DFT results

Q: What does HSE06 ΔSCF on r2SCAN geometries give for an In atom (with a share of the trapped electrons; neighbours O at 2.12, 2.23, 2.25 and 2.41 Å; nearest metal Zn at 2.58 Å; 1.67 Å from the defect) at an O vacancy (charge 0; the missing O was bonded to 1 In, 1 Ga and 1 Zn; nearest metals In at 1.7 Å, Zn at 2.0 Å, Ga at 2.1 Å, Zn at 2.8 Å and Ga at 3.1 Å) in non-crystalline InGaZnO₄ formed by cooling at 3 kelvin per picosecond (remark: not checked against measurements; a learned potential made the glass; it may ionize in a larger cell)?
A: The In 3d XPS binding energy shift vs. the mean over In atoms in the defect-free film is -0.79 eV.